Computed values

crystal & space group & system & theory & result \\
\hline
Mg$_2$TiGeO$_6$ & #146 & uniaxially strained by -0.8% along [0001] & MACE-MPA-0 (machine-learned potential) & E(ε) − E(0) 0.480 meV/atom; uniaxial stress (+ tensile, − compressive) -1.857 GPa \\
Sn$_2$CGe & #156 & uniaxially strained by +1% along [0001] & GGA-PBE & atomic volume 22.8 A^3/atom \\
MgNiO$_2$ & #227 & - & GGA-PBE & largest local spin magnetic moment μ$_{spin}$ 1.561 μB \\
ordered MoSe$_{0.5}$Te$_{1.5}$ & #156 & biaxially strained by -1% in the (0001) plane & rev-vdW-DF2 & lattice parameter along the a axis 3.444 Å; lattice parameter c 13.97 Å; theoretical density 7.566 g/cm3; average nearest-neighbour interatomic distance 2.662 Å; distance from tellurium to the closest atom in its first coordination shell 2.712 Å; longest Te–neighbour distance in the first coordination sphere 2.724 Å \\